We ran LDA on r²SCAN+rVV10 geometries on a polar o-phase (Pca21) Hf0.5Zr0.5O2 (011) film with 8 layers of metal ions and vacuum on both sides (polarized along c, alternating planes of hafnium and zirconium, 3 oxygen per 37 Å² of each face exchanged for 2 fluorine apiece) (remark: not checked against measurements; includes the effect of the field from its faces' net charge; the bare film is only metastable) and found that its total-energy change per oxygen atom of the bare film replaced by 2 F, with uptake of HF and release of H2O (exothermic if negative) is -2.128 eV.
When a polar o-phase (Pca21) HfO2 (010) film with 6 layers of metal ions and vacuum on both sides (polar axis along c, 4 H2O adsorbed on each surface per 26 Å² cell) is calculated with HSE06 on r²SCAN+rVV10 geometries (remark: the same calculation in r2SCAN+rVV10 missed its lab check; the bare film is only metastable), the average adsorption energy E_ads per H2O molecule, referenced to the clean slab (negative if favourable) is -1.070 eV.
When a free-standing (101) film of 8 cation layers cut from polar orthorhombic (Pca21) ZrO2 (polar axis c, with 2 × (F⁻ added on the positive face and O replaced by F on the negative face) per 37 Å² cell) is calculated with PBEsol on r²SCAN+rVV10 geometries (remark: not checked against measurements; includes the effect of the field from its faces' net charge; the bare film is only metastable), the energy of reaction of HF with the clean slab to give surface charges and H2O, per charge pair (negative if downhill) is -2.829 eV.